HSE06 run on o-HfO₂ (Pca21) with 6.25 cation % Sr filled layer by layer into adjacent cation planes stacked along [001] and compensating vacancies at 3.12% of the O positions, no applied stress or strain, modeled with a Hf₃₀Sr₂O₆₂ cell (remark: not checked against measurements) finished: polycrystalline bulk modulus in the Hill approximation = 204 GPa, GH = 99 GPa
r2SCAN + Boltzmann transport with a constant mean free path run on LuPdAl (space group P-62m), r2SCAN structure (remark: this method missed its lab check; the bands' parts of the mean Hall coefficient nearly cancel, so unequal scattering could change even its sign; so anisotropic that a polycrystal's value can lie far from the mean) finished: weak-field ordinary Hall coefficient at 295 K with the magnetic field along the a axis = 0.696 ×10⁻¹⁰ m³/C, RH (ordinary, B → 0, B ∥ c, T = 295 K, negative if electron-like) = 0.496 ×10⁻¹⁰ m³/C, direction-averaged initial slope dρ_H/dB of the ordinary Hall resistivity at 295 K (negative if electron-like) = 0.629 ×10⁻¹⁰ m³/C